{"formula": "nickelous sulfate", "sg": "Cmcm", "xc": "r²SCAN", "mass density [g/cm³]": 4.03, "signed distance to the hull of all other phases (positive above) [meV atom⁻¹]": -97, "cohesion energy [eV atom⁻¹]": 4.57, "expt.": "density = 4.01 g/cm³ (orthorhombic, 298 K)"}
{"formula": "VW", "sg": "Cmmm", "xc": "r2SCAN, intrinsic part, bands filled at 300 K", "intrinsic spin Hall conductivity calculated with r²SCAN [ħ/e S/cm]": -336, "r2SCAN spin Hall conductivity with spin polarization parallel to the spin current [ħ/e S/cm]": 165}